compound; space group; case; functional; remark; result
orthorhombic Mg2PN3; Cmc21, orthorhombic; point defect Li_Mg; r2SCAN with HSE06 band edges; further charges may be stable; "transition level above valence band (0/-1) 0.68 eV; transition level below conduction band (0/-1) 4.39 eV"
pyrite-type PtP2; Pa-3, cubic; point defect Ge_P; DD-RSH-CAM; -; "transition level above valence band (0/-1) 0.00 eV; transition level below conduction band (0/-1) 1.39 eV"
4H-SiC; -; nearest-neighbor Va_C–Va_C pair; HSE06; -; "transition level above valence band (+4/+3) 0.37 eV; transition level below conduction band (+4/+3) 2.77 eV; transition level above valence band (+3/+2) 0.44 eV; transition level below conduction band (+3/+2) 2.70 eV; transition level above valence band (+2/+1) 1.28 eV; transition level below conduction band (+2/+1) 1.86 eV"
CuAu-ordered InAlAs2; P-4m2; interstitial H; r2SCAN+rVV10 with HSE06 band edges; -; "transition level above valence band (+1/-1) 0.80 eV; transition level below conduction band (+1/-1) 0.73 eV"
tetragonal AgCuInGaTe4; I-4, tetragonal; point defect Mg_Ga; r2SCAN+rVV10 with HSE06 band edges; -; "transition level above valence band (0/-1) 0.03 eV; transition level below conduction band (0/-1) 1.08 eV"
rhombohedral CsPrS2; R-3m, rhombohedral; point defect Pr_Cs; r2SCAN+rVV10 with HSE06 band edges; "further charges may be stable; 4f levels left out"; "transition level above valence band (+2/+1) 2.51 eV; transition level below conduction band (+2/+1) 0.50 eV"
wurtzite AlN; -; nearest-neighbor N_i–Ge_Al pair; PBE0; "the host may rearrange around Ge_Al–N_i(-4); Ge_Al–N_i(-4) may not be converged"; transition level above valence band (-2/-4) 5.78 eV
trigonal BaMg2P2; P-3m1, trigonal; point defect H_i; DD-RSH-CAM; -; "transition level above valence band (+1/-1) 1.24 eV; transition level below conduction band (+1/-1) 0.75 eV"
wurtzite ZnS; P63mc; S vacancy; DD-RSH-CAM; -; "transition level above valence band (+2/0) 1.90 eV; transition level below conduction band (+2/0) 2.26 eV; transition level above valence band (0/-1) 3.77 eV; transition level below conduction band (0/-1) 0.38 eV; transition level above valence band (-1/-2) 3.80 eV; transition level below conduction band (-1/-2) 0.35 eV"
rhombohedral Lu3ScO6; R-3, rhombohedral; point defect Va_O, 18f lattice site located at 0.03, 0.21, 0.4; DD-RSH-CAM; -; "transition level above valence band (-1/-2) 7.17 eV; transition level below conduction band (-1/-2) 0.15 eV"
cubic MgO; Fm-3m, cubic; nearest-neighbor Ti_Mg–Al_Mg pair; r²SCAN; -; "transition level above valence band (+3/+2) 2.16 eV; transition level above valence band (+2/+1) 3.82 eV; transition level above valence band (+1/0) 5.52 eV"
olivine-type Ca2SiS4; -; point defect Va_S, crystallographic site 8d, x/a = 0.17, y/b = 0.54, z/c = 0.27; DD-RSH-CAM; further charges may be stable; "transition level above valence band (+2/+1) 2.19 eV; transition level below conduction band (+2/+1) 3.09 eV; transition level above valence band (+1/0) 2.51 eV; transition level below conduction band (+1/0) 2.77 eV"